Simulation summary

## CoB (space group Pnma)
r2SCAN meta-GGA results
density: 7.67 g/cm³
energy above competing phases: -126 meV/atom
cohesive energy: 5.72 eV/atom
states at Fermi level: 0.11 per eV per atom
experimental value: density 7.25 g/cm³ (291 K)

## triclinic Ti₃MnNd₃NaO₁₂ (space group P1, triclinic)
r²SCAN+U results
density: 5.87 g/cm³
energy above competing phases: 7 meV/atom

## zinc-blende MgTe, treated as non-magnetic
r²SCAN+rVV10 results
density: 3.78 g/cm³
cohesive energy: 3.19 eV/atom
experimental value: MgTe (hexagonal, P63mc): density 3.86 g/cm³; MgTe (phase not stated): cohesive energy 2.86 eV per atom (heats of formation)

## triclinic Zr₈MgY₇N₁₆ (space group P1̄, triclinic)
r2SCAN meta-GGA results
density: 6.40 g/cm³
energy above competing phases: 14 meV/atom
cohesive energy: 6.69 eV/atom
states at Fermi level: 0.23 per eV per atom

## Ta4FeSi (space group P4/mcc)
r2SCAN meta-GGA results
density: 13.99 g/cm³
energy above competing phases: 43 meV/atom
cohesive energy: 7.17 eV/atom
states at Fermi level: 0.69 per eV per atom

## monoclinic Sn₁₆SbB₇F₅₆ (space group Cm, monoclinic)
r²SCAN+rVV10 results
density: 4.21 g/cm³
energy above competing phases: 19 meV/atom
cohesive energy: 4.58 eV/atom

## orthorhombic NiSc₄Ge₈ (space group Pmm2, orthorhombic)
r2SCAN meta-GGA results
density: 5.89 g/cm³
energy above competing phases: 36 meV/atom
cohesive energy: 4.56 eV/atom
states at Fermi level: 0.28 per eV per atom

## monoclinic Ti₄K₂O₉ (space group C2/m, monoclinic)
r2SCAN meta-GGA results
density: 3.44 g/cm³
energy above competing phases: 0 meV/atom
cohesive energy: 6.18 eV/atom

## orthorhombic Nb₈SrO₁₄ (space group Pbam, orthorhombic)
r2SCAN meta-GGA results
density: 6.19 g/cm³
energy above competing phases: -29 meV/atom
cohesive energy: 6.81 eV/atom

## tetragonal PdHgRb₂Br₆ (space group I4/mmm, tetragonal)
r²SCAN+rVV10 results
density: 4.93 g/cm³
energy above competing phases: 19 meV/atom
cohesive energy: 2.67 eV/atom

## Mg2Zn3 (space group Cmce)
r2SCAN meta-GGA results
density: 4.64 g/cm³
energy above competing phases: 49 meV/atom
cohesive energy: 1.67 eV/atom
states at Fermi level: 0.21 per eV per atom

## tetragonal Sn₂Cu₄Sr (space group I4/mcm, tetragonal)
r2SCAN meta-GGA results
density: 7.43 g/cm³
energy above competing phases: 34 meV/atom
cohesive energy: 3.65 eV/atom
states at Fermi level: 0.29 per eV per atom

## tetragonal PtU₈Sb₈Te₇ (space group I4mm, tetragonal)
r²SCAN+rVV10 results
density: 9.71 g/cm³
energy above competing phases: 82 meV/atom
cohesive energy: 4.76 eV/atom
states at Fermi level: 0.64 per eV per atom

## MgZn3Te4 (space group P-43m)
r2SCAN meta-GGA results
density: 5.08 g/cm³
energy above competing phases: 16 meV/atom
cohesive energy: 2.58 eV/atom

## orthorhombic Si₂Te (space group Cmcm, orthorhombic)
r²SCAN+rVV10 results
density: 3.92 g/cm³
energy above competing phases: 54 meV/atom
cohesive energy: 4.04 eV/atom
states at Fermi level: 0.08 per eV per atom

## BiFeO3 (space group P4mm)
r²SCAN+U results
density: 7.83 g/cm³
energy above competing phases: 19 meV/atom
experimental value: BiFeO3 (R3c): density 8.37 g/cm³

## Nb2Mn3Ir (space group P63/mmc)
r2SCAN meta-GGA results
density: 10.09 g/cm³
energy above competing phases: 7 meV/atom
cohesive energy: 5.22 eV/atom
states at Fermi level: 0.64 per eV per atom

## trigonal Al₂Mg₂S₅ (space group P3̄m1, trigonal)
r2SCAN meta-GGA results
density: 2.40 g/cm³
energy above competing phases: 22 meV/atom
cohesive energy: 4.25 eV/atom

## orthorhombic AgNi₂Pr₂ (space group Cmmm, orthorhombic)
r2SCAN meta-GGA results
density: 7.88 g/cm³
energy above competing phases: -6 meV/atom
states at Fermi level: 0.81 per eV per atom

## orthorhombic Cd₂HgTe₂Se (space group Cmc2₁, orthorhombic)
r²SCAN+rVV10 results
density: 6.45 g/cm³
energy above competing phases: 35 meV/atom
cohesive energy: 2.27 eV/atom

## monoclinic RhMg₂Si₂ (space group C2/m, monoclinic)
r2SCAN meta-GGA results
density: 4.14 g/cm³
energy above competing phases: 11 meV/atom
cohesive energy: 4.14 eV/atom
states at Fermi level: 0.26 per eV per atom

## Cu2MnSnTe4 (space group I-42m)
r²SCAN+rVV10 results
density: 5.83 g/cm³
energy above competing phases: 23 meV/atom
cohesive energy: 3.40 eV/atom

## MnPdGe (space group P-62m)
r2SCAN meta-GGA results
density: 8.42 g/cm³
energy above competing phases: -23 meV/atom
cohesive energy: 4.14 eV/atom
states at Fermi level: 0.41 per eV per atom

## rhombohedral Ir₃Fe₂ (space group R3̄m, rhombohedral)
r2SCAN meta-GGA results
density: 16.92 g/cm³
energy above competing phases: 88 meV/atom
cohesive energy: 6.22 eV/atom
states at Fermi level: 0.88 per eV per atom